Calculated properties

β-tritin tetranitride / r²SCAN / lowest optical phonon frequency at Γ (imaginary shown as negative) 61.94 cm⁻¹
hafnium(III) nitride (P6$_3$/mmc, no. 194), P = 10 GPa / PET-OMAD-S (machine-learned potential) / lowest optical phonon frequency at Γ (imaginary shown as negative) 132.4 cm⁻¹